When orthorhombic ErPtGe (Pnma) is calculated with r2SCAN, the Fermi-level DOS projected onto Er 5d orbitals (per eV per Er atom) is 0.44, the Fermi-level DOS projected onto Pt 5d orbitals (per eV per Pt atom) is 0.22, the Fermi-level DOS projected onto Ge 4s orbitals (per eV per Ge atom) is 0.024 and the Fermi-level DOS projected onto Ge 4p orbitals (per eV per Ge atom) is 0.34.
We ran r2SCAN on orthorhombic Sc4PtC2 (Cmcm) and found that its Fermi-level DOS projected onto Sc 3d orbitals (per eV per Sc atom) is 0.70, its Fermi-level DOS projected onto Pt 5d orbitals (per eV per Pt atom) is 0.13 and its Fermi-level DOS projected onto C 2p orbitals (per eV per C atom) is 0.19.
When orthorhombic Ca3Pd4Sn4 (Immm) is calculated with r2SCAN, the Fermi-level DOS projected onto Ca 3d orbitals (per eV per Ca atom) is 0.33, the Fermi-level DOS projected onto Pd 4d orbitals (per eV per Pd atom) is 0.27, the Fermi-level DOS projected onto Sn 5s orbitals (per eV per Sn atom) is 0.035 and the Fermi-level DOS projected onto Sn 5p orbitals (per eV per Sn atom) is 0.62.
When orthorhombic Sr3GaSn2 (Pnma) is calculated with r2SCAN, the Fermi-level DOS projected onto Sr 4d orbitals (per eV per Sr atom) is 0.48, the Fermi-level DOS projected onto Ga 4s orbitals (per eV per Ga atom) is 0.041, the Fermi-level DOS projected onto Ga 4p orbitals (per eV per Ga atom) is 0.42, the Fermi-level DOS projected onto Sn 5s orbitals (per eV per Sn atom) is 0.010 and the Fermi-level DOS projected onto Sn 5p orbitals (per eV per Sn atom) is 0.49.
We ran r2SCAN on orthorhombic Mg3ZnSn3 (Cmmm) and found that its Fermi-level DOS projected onto Zn 3d orbitals (per eV per Zn atom) is 0.007, its Fermi-level DOS projected onto Sn 5s orbitals (per eV per Sn atom) is 0.057 and its Fermi-level DOS projected onto Sn 5p orbitals (per eV per Sn atom) is 0.47.
When orthorhombic MgPd14Cu (Amm2) is calculated with r2SCAN, the Fermi-level DOS projected onto Pd 4d orbitals (per eV per Pd atom) is 1.08 and the Fermi-level DOS projected onto Cu 3d orbitals (per eV per Cu atom) is 0.21.
We ran r2SCAN on Th2Ni17-type Lu2Fe17 and found that its Fermi-level DOS projected onto Lu 5d orbitals (per eV per Lu atom) is 0.45, its Fermi-level DOS projected onto Lu 4f orbitals (per eV per Lu atom) is 0.005 and its Fermi-level DOS projected onto Fe 3d orbitals (per eV per Fe atom) is 0.44.
When orthorhombic Ba2GeSbSe5 (Cmc21) is calculated with r2SCAN+rVV10, the Fermi-level DOS projected onto Ba 5d orbitals (per eV per Ba atom) is 0.022, the Fermi-level DOS projected onto Ge 4s orbitals (per eV per Ge atom) is 0.098, the Fermi-level DOS projected onto Ge 4p orbitals (per eV per Ge atom) is 0.058, the Fermi-level DOS projected onto Sb 5s orbitals (per eV per Sb atom) is 0.005, the Fermi-level DOS projected onto Sb 5p orbitals (per eV per Sb atom) is 0.15 and the Fermi-level DOS projected onto Se 4p orbitals (per eV per Se atom) is 0.051.
When cubic LaCu3Mn4O12 (Im-3) is calculated with r2SCAN+U, the Fermi-level DOS projected onto La 5d orbitals (per eV per La atom) is 0.004, the Fermi-level DOS projected onto La 4f orbitals (per eV per La atom) is 0.004, the Fermi-level DOS projected onto Cu 3d orbitals (per eV per Cu atom) is 0.050, the Fermi-level DOS projected onto Mn 3d orbitals (per eV per Mn atom) is 0.39 and the Fermi-level DOS projected onto O 2p orbitals (per eV per O atom) is 0.080.
We ran r2SCAN on rhombohedral CaAu4Zn2Ga (R-3m) and found that its Fermi-level DOS projected onto Ca 3d orbitals (per eV per Ca atom) is 0.44, its Fermi-level DOS projected onto Au 5d orbitals (per eV per Au atom) is 0.083, its Fermi-level DOS projected onto Zn 3d orbitals (per eV per Zn atom) is 0.007, its Fermi-level DOS projected onto Ga 4s orbitals (per eV per Ga atom) is 0.12 and its Fermi-level DOS projected onto Ga 4p orbitals (per eV per Ga atom) is 0.48.
We ran r2SCAN on orthorhombic Sc2W4Si5 (Ibam) and found that its Fermi-level DOS projected onto Sc 3d orbitals (per eV per Sc atom) is 0.35, its Fermi-level DOS projected onto W 5d orbitals (per eV per W atom) is 0.80 and its Fermi-level DOS projected onto Si 3p orbitals (per eV per Si atom) is 0.075.
When hexagonal Y3RuIn3Si2 (P-62m) is calculated with r2SCAN, the Fermi-level DOS projected onto Y 4d orbitals (per eV per Y atom) is 0.49, the Fermi-level DOS projected onto Ru 4d orbitals (per eV per Ru atom) is 0.41, the Fermi-level DOS projected onto In 5s orbitals (per eV per In atom) is 0.025, the Fermi-level DOS projected onto In 5p orbitals (per eV per In atom) is 0.18 and the Fermi-level DOS projected onto Si 3p orbitals (per eV per Si atom) is 0.12.